Within hybrid DFT (HSE06), Ti on Si's site next to a vacancy of Si in 4H-SiC (P63mc) (4H polytype, charge -3, spin 1/2, on the hexagonal site of Si and the quasi-cubic site of Si, about C1 symmetry, nucleus: C with 4 Si at 1.88 to 1.91 Å, 2.92 Å from the atom with the most spin) is found to have a ¹³C hyperfine A-tensor eigenvalue closest to zero of 14.4 MHz, an intermediate-magnitude principal value of the ¹³C hyperfine tensor of 14.7 MHz, a largest-magnitude principal value of the ¹³C hyperfine tensor of 25.4 MHz and a core-polarization correction to the ¹³C Fermi-contact hyperfine coupling of -3.44 MHz. Within DFT (LDA), polar orthorhombic (space group No. 29) HfO2 co-substituted with La (6.25% of cation sites) and Ce (3.12% of cation sites) plus compensating O-site vacancies (1.56% of O sites) (relaxed lattice parameters and positions (zero stress), one Hf29La2CeO63 SQS, no configurational averaging) is found to have an average low-frequency dielectric constant at constant strain of 22.9, a κ along the long axis a (static, fixed strain) of 20.4, an εb at fixed strain (static) of 24.5 and an εc at fixed strain (static, polar axis) of 23.8. Within harmonic transition-state theory on r2SCAN+rVV10//rev-vdW-DF2, the reaction SiI3* → SiI2* + I* on Si/Ti-terminated C54-TiSi2(131) (axes a < b < c) (remark: the same calculation in rev-vdW-DF2 missed its lab check on barriers; the path may rise further; the barrier may be far too high, as the path may not begin at the reactant's lowest pose; only an estimate, as no saddle converged; further bonds break past the saddle) is found to have a log10 k_fwd (s⁻¹) at 200 °C of 8.2, a log10 k_fwd (s⁻¹) at 300 °C of 8.9, a log10 k_fwd (s⁻¹) at 400 °C of 9.4 and a log10 of the reverse rate coefficient in s⁻¹ per surface site at 300 °C, for unit coverages of the reacting species of 5.0. gaseous In(dmp) (name: (3-dimethylaminopropyl)indium) was studied in ωB97X-D3(BJ), where its In(center)–C(ligand) distance equals 2.253 angstrom, its d(In–N) equals 2.526 angstrom and its ∠C–In–N equals 76 °. Within r2SCAN+rVV10, the reaction O-H* + MoCl5 → O-MoCl4* + HCl at a full inhibitor layer of (dimethylamino)trimethylsilane (bound by SiMe3(NMe2) + H* → SiC3H9* + C2H7N; 2.8 per nm²) on Cu2O(100) with 5.6 bridging OH/nm² (model of native copper oxide) (lateral cell area: 1.43 nm²) (remark: not checked against measurements) is found to have an overall reaction energy, separated reactants to separated products of 0.37 eV. an extra Ag atom in amorphous TaB2 (relaxed from the largest voids, mean over sites) was studied in DFT (r2SCAN) (remark: this method missed its lab check; a learned potential made the glass; other atoms move most in some hops; single hops understate the barrier to diffusion), where its smallest single-jump activation barrier equals 2.25 eV and its E_sol(TS) of the lowest-barrier hop, ref. bulk Ag equals 5.18 eV. Ti at the coincidence interface of Mo(110) with Ti-terminated TiN(111) (one solute atom per 0.98 nm², matched at 14:13 surface cells, rotated by 0.8°, TiN strained by 0.2% and -2.7%) was studied in DFT (PBEsol) (remark: not checked against measurements; an idealized interface, with no sites tried inside the TiN), where its energy change on moving the solute from a substitutional site in bulk Mo to the most stable segregation site equals 0.14 eV. The reaction O-H* + Hf(MeCp)2Me2 → O-Hf(MeCp)2Me* + CH4 (Hf(MeCp)2Me2 = dimethylbis(methylcyclopentadienyl)hafnium) at a full inhibitor layer of acetic acid (bound by AcOH + OH* → C2H3O2* + H2O; 3.4 per nm²) on amorphous SiO2 film surface with an areal OH density of 4.1/nm² (lateral cell area: 1.45 nm²) was studied in rev-vdW-DF2//r2SCAN+rVV10 (remark: not checked against measurements; a spectator ligand has slipped on or left its metal; one patch of a glass that a learned potential made; the slab has a lower form), where its final-state energy with products adsorbed, relative to reactants at infinite separation equals 0.32 eV. Within r2SCAN+rVV10//rev-vdW-DF2, the reaction RuCp2* → Ru(cyclo[CCHCHCHCH])(Cp)* + H* on Al-terminated RuAl(100) precovered with 22.3 Ru per nm² (1.61 nm² cell) (remark: the same calculation in rev-vdW-DF2 missed its lab check on clean surfaces' barriers; may include the slab's own magnetism; it may split as it lands; the barrier may be far too high, as the path may not begin at the reactant's lowest pose; the program warned about an electronic state; the search may have missed a lower arrangement of the layer) is found to have a reaction barrier measured from the adsorbed reactant of 1.43 eV. self-trapped holes (a peroxide at charge +2) in amorphous In-Ga oxide (In:Ga = 1:2) (on atoms within a few Å of an O site at the top of the valence band, originally bonded to In at 2.02 Å, In at 2.08 Å, In at 2.12 Å) was studied in DFT (r2SCAN) (remark: a learned potential made the glass; not checked against measurements, and a related check on crystals missed; a single hole may be bound too weakly; one site in one model), where its double donor level (+2/+1) below Ec equals 1.48 eV and its double donor level (+2/+1) above Ev equals 0.39 eV. tantalum (Im-3m, #229) (isotropic in-plane tensile strain, (110) orientation, out-of-plane lattice spacing optimized) was studied in DFT (r2SCAN), where its initial slope of the equibiaxial stress–strain curve equals 282 GPa. Within r2SCAN+rVV10, a polar Pca2_1 Hf0.5Zr0.5O2(111) slab between the (0001) faces of two ruthenium electrodes shorted together (cation-ordered monodomain film of 6 cation layers, hcp Ru strained to the film lattice, sharp interfaces, P relative to cubic fluorite, top interface with 1/2 excess H per terminal cation, P toward the bottom electrode) (remark: not checked against measurements; includes any change in the interface's reconstruction) is found to have an energy change from the stoichiometric interface (relative to H2 at 0 K, uncorrected) of -0.31 eV per H added. polar orthorhombic (Pca21) ZrO2 with Be on 3.12% of the cation sites and compensating vacancies on 1.56% of the O sites ((001) film at 0% biaxial strain, one quasi-random Zr31BeO63 cell) was studied in r2SCAN+rVV10, where its average transverse effective charge Z*T of Be equals 1.99 e, its average transverse effective charge Z*T of Zr equals 5.36 e and its average transverse effective charge Z*T of O equals -2.67 e. the electron-induced dipolar dissociation of gaseous MoOS2 into S⁻ and MoOS⁺ was studied in CCSD(T)//ωB97X-D3(BJ) (remark: not checked against measurements; some of this molecule's thresholds have a large triples correction; spin-contaminated), where its Eth (thermochemical, 0 K) equals 10.46 eV. the polar Pca2₁ phase of HfO2 with 3.12 cat.% Ca and compensating vacancies on 1.56% of O sites ((111) epitaxial film, biaxial strain of -1%, alloy modelled by one Hf31CaO63 SQS, spatially uniform switching where the spacer layers turn polar and the polar layers turn into spacers) was studied in r2SCAN+rVV10 (remark: not checked against measurements; the band's highest image may be no saddle), where its ferroelectric switching barrier equals 74.1 meV per formula unit. Within HSE06 ΔSCF on r2SCAN geometries, a Ga atom (neighbours O at 1.83, 1.85, 1.88 and 1.93 Å; nearest metal In at 2.96 Å) in amorphous oxide with a metal composition of In:Ga:Zn = 3:1:1 (quenched, defect-free, sample ID 1) (remark: not checked against measurements; a learned potential made the glass) is found to have a Ga 2p core-level binding energy shift relative to the Ga average in the defect-free film of -0.09 eV. Within r2SCAN+rVV10, Ni_6 on single-layer MoS2 (lowest-energy geometry found, no chemical reaction with the support) (remark: this method missed its lab check) is found to have a per-atom dissociation energy of the supported cluster into isolated adatoms of 0.14 eV, a dissociation energy for loss of one atom as an isolated adatom of 0.22 eV, an E_f/atom, referenced to the bulk metal of 1.44 eV, a binding energy per atom relative to free atoms (positive = bound) of 3.41 eV, a ΔE of fission into supported clusters of size 4 and 2 of 0.38 eV and a ΔE of fission into supported clusters of size 3 and 3 of 0.31 eV. Within optB88-vdW//r2SCAN+rVV10, bis(ethylcyclopentadienyl)ruthenium adsorbed on Ru(0001)-(2×2)-O (0.25 ML, hcp sites) (lateral cell area: 1.01 nm²) (remark: not checked against measurements; crowded by its periodic images) is found to have an adsorption energy for molecular (undissociated) adsorption, negative if favorable of -1.40 eV. A Zn atom (bonded to 3 O; to 4 O without the defect; 3.77 Å from the defect) at interstitial H (charge -1; as a hydroxyl; nearest metals Ga at 2.4 Å, Ga at 2.5 Å, Zn at 2.5 Å, Zn at 2.7 Å and In at 2.9 Å) in amorphous InGaZnO4 of low density (5.53 g/cm³) was studied in LAK on r2SCAN geometries (remark: such values missed their lab check; a learned potential made the glass; metals trap two of the electrons, and in HSE06 such forms are almost never as stable as charge +1; includes a lasting rearrangement of the glass), where its C_Q(⁶⁷Zn) equals 43.9 MHz. gaseous AsOCl2 (name: dichlorooxoarsenic) was studied in ωB97X-D3(BJ), where its ZPVE equals 0.143 eV. A surface W atom (bonded to H and 10 W; level with the adsorbate-free surface's top heavy atom; one of 2 alike) beside reacted HBr (split into Br (on W) and H (on W)) on bare W(110) slab (adsorbate coverage of 0.88 per nm²) was studied in r2SCAN on r2SCAN+rVV10 geometries (remark: other products may be lower), where its atoms-in-molecules (AIM) charge on W in the ground state equals 0.14 e, its Bader charge of W with the core hole (hole charge included) equals -0.45 e and its initial-state W 4f7/2 CLS range over like atoms (max − min) equals 0.06 eV. the dissociation step acacH(ad) → acac(ad) + H(ad) on the Rh(211) facet (Hacac: acetylacetone (enol), acac: acetylacetonate) was studied in rev-vdW-DF2 (remark: this method missed its lab check), where its reaction barrier measured from the adsorbed reactant equals 0.73 eV and its apparent activation barrier, referenced to the gas-phase reactant equals -1.28 eV. MoI3(a) → MoI2(a) + I(a) on the Mo(321) facet was studied in RPBE//rev-vdW-DF2 (remark: this method puts whole depositions too far uphill; a bond is so stretched that an adsorbate may be little more than its pieces), where its reaction energy at infinite separation of the adsorbed species equals -0.25 eV. one H2S molecule on free-standing graphene with a single-ring six-atom vacancy cluster edged by 6 C-H groups (one H per rim carbon) was studied in transition-state theory on rev-vdW-DF2 on r2SCAN+rVV10 geometries (remark: not checked against measurements; rough, by a factor of ten or more; no tunnelling), where its log10(k/s⁻¹) for crossing the permeation barrier, per pore, from the gas at 1 bar and 25 °C equals -44.1 and its log10(k/s⁻¹) for crossing the permeation barrier, per pore, from the gas at 1 bar and 400 °C equals -17.3.